Computed values

diamond cubic Si (space group Fd-3m), Sb on Si's site next to interstitial C, charge +1, Cs symmetry, local vibrational mode: the highest of 3 / r²SCAN / ¹²C→¹³C isotope shift of the harmonic frequency for the defect's C atom -31.2 1/cm / change in harmonic wavenumber when one silicon-28 atom 1.77 Å from the defect's carbon is replaced by silicon-30 -3.7 1/cm
monoclinic hafnium oxide (space group P2$_{1}$/c), N–H complex ($\mathrm{N_{i}}$–$\mathrm{H_{i}}$), charge 0, C1 symmetry, local vibrational mode: the 3rd highest of 4, a bend or wag of H across its bond to N / r²SCAN / harmonic ¹⁴N → ¹⁵N isotope shift for the defect N atom -1.6 1/cm
baddeleyite (zirconia), O–Si complex ($\mathrm{O_{i}}$–$\mathrm{Si_{Zr}}$), charge 0, at a 3-fold site of O, C1 symmetry, local vibrational mode: the highest of 2, mainly a stretch of O-O / r²SCAN (remark: its lab check passed, but had no case like this; the structure may be metastable in r2SCAN) / harmonic wavenumber shift Δν on substituting ¹⁸O for ¹⁶O at the defect's oxygen site -27.1 1/cm / isotopic shift in harmonic frequency on substituting ¹⁸O for ¹⁶O at a site 1.45 Å from the defect's O -19.8 1/cm
cubic aluminum arsenide, H–vacancy complex ($\mathrm{H_{i}}$–$\mathrm{V_{As}}$), charge -2, Cs symmetry, local vibrational mode: the highest of 4, mainly a stretch of Al-H / r²SCAN (remark: rough, as the stretch pulls hard on its neighbours) / Δω$_{harm}$ (H→D at the defect) -531.9 1/cm / ν(H)/ν(D) (harmonic, H → D at the defect) 1.401
molybdenite (molybdenum disulfide) (space group P6$_{3}$/mmc), vacancy–C complex (VS–CS), 2H polytype, at the measured lattice, charge -2, C3v symmetry, local vibrational mode: the highest of 2, 2-fold degenerate / r²SCAN / ¹²C→¹³C isotope shift of the harmonic frequency for the defect's C atom -25.9 1/cm
monoclinic gallium oxide, Zn–C complex (ZnGa–CO), charge +3, at a 4-fold site of Ga and a 3-fold site of O, C1 symmetry, local vibrational mode: the highest of 3, mainly a stretch of O-C / r²SCAN (remark: its lab check passed, but had no case like this) / ¹²C→¹³C isotope shift of the harmonic frequency for the defect's C atom -42.9 1/cm / change in harmonic vibrational frequency on ¹⁸O labelling of one ¹⁶O lying 1.27 Å from the C of the defect -16.1 1/cm
4H-SiC (space group P63mc), interstitial C next to interstitial H, 4H polytype, charge -1, C1 symmetry, local vibrational mode: the 5th highest of 7 found about its light atoms, mainly a stretch of Si-C / r²SCAN (remark: further local modes may be missing) / ¹²C→¹³C isotope shift of the harmonic frequency for the defect's C atom -8.2 1/cm / ¹²C→¹³C isotope shift of the harmonic frequency for one C atom 1.46 Å from the defect's C -16.0 1/cm
sapphire (alumina), H–vacancy complex ($\mathrm{H_{i}}$–$\mathrm{V_{Al}}$), charge -2, C1 symmetry, local vibrational mode: the 2nd highest of 3, a bend or wag of H across its bond to O / r²SCAN / change in harmonic vibrational frequency on ¹⁸O labelling of one ¹⁶O lying 0.99 Å from the H of the defect -4.4 1/cm
β-silicon nitride, P–C complex (PSi–CSi), charge +1, Cs symmetry, local vibrational mode: the highest of 5, mainly a stretch of N-C / r²SCAN / ¹²C→¹³C isotope shift of the harmonic frequency for the defect's C atom -19.6 1/cm
diamond-cubic germanium (space group Fd$\bar{3}$m), O–H complex ($\mathrm{O_{i}}$–$\mathrm{H_{i}}$), at the measured lattice, charge +1, C2 symmetry, local vibrational mode: the 4th highest of 5 / r²SCAN / Δω$_{harm}$ (H→D at the defect) -7.0 1/cm / ν(H)/ν(D) (harmonic, H → D at the defect) 1.018 / harmonic wavenumber shift Δν on substituting ¹⁸O for ¹⁶O at the defect's oxygen site -13.2 1/cm
alpha-quartz silica, Sn–C complex (SnSi–CSi), charge 0, C1 symmetry, local vibrational mode: the 4th highest of 5, in a phonon gap / r²SCAN (remark: its lab check passed, but had no case like this; the structure may be metastable in r2SCAN) / ¹²C→¹³C isotope shift of the harmonic frequency for the defect's C atom -7.7 1/cm
ordered Hf$_{0.5}$Zr$_{0.5}$O$_{2}$ (space group Pc), Sr–C complex (SrHf–CO), polar orthorhombic phase, Hf and Zr in alternate (001) planes, charge +4, at a 3-fold site of O, C1 symmetry, local vibrational mode: the highest of 5, mainly a stretch of O-C / r²SCAN (remark: its lab check passed, but had no case like this; the structure changed as it relaxed) / ¹²C→¹³C isotope shift of the harmonic frequency for the defect's C atom -43.8 1/cm / change in harmonic vibrational frequency on ¹⁸O labelling of one ¹⁶O lying 1.27 Å from the C of the defect -16.3 1/cm
InGaZnO$_{4}$ (IGZO) (space group P2/m), Si–Si complex (SiGa–SiGa), Ga and Zn ordered in rows, charge +2, Ci but nearly C2h symmetry, local vibrational mode: the 3rd highest of 8 / r²SCAN (remark: its lab check passed, but had no case like this) / harmonic frequency shift Δω of the defect with a ³⁰Si–³⁰Si pair relative to ²⁸Si–²⁸Si -12.5 1/cm
wurtzite gallium nitride, H–P complex ($\mathrm{H_{i}}$–$\mathrm{P_{N}}$), charge +1, Cs symmetry, local vibrational mode: the 2nd highest of 6 found about its light atoms, a bend or wag of H across its bond to N / r²SCAN (remark: the structure may be metastable in r2SCAN) / Δω$_{harm}$ (H→D at the defect) -293.0 1/cm / ν(H)/ν(D) (harmonic, H → D at the defect) 1.362 / isotopic shift in harmonic frequency on replacing ¹⁴N with ¹⁵N at a site 1.02 Å from the defect's H -1.8 1/cm
HfSiO$_{4}$ (hafnium silicate) (space group I4$_{1}$/amd), H–N complex ($\mathrm{H_{i}}$–$\mathrm{N_{O}}$), charge 0, C1 symmetry, local vibrational mode: the highest of 3, mainly a stretch of N-H / r²SCAN / Δω$_{harm}$ (H→D at the defect) -913.0 1/cm / ν(H)/ν(D) (harmonic, H → D at the defect) 1.372 / harmonic ¹⁴N → ¹⁵N isotope shift for the defect N atom -6.7 1/cm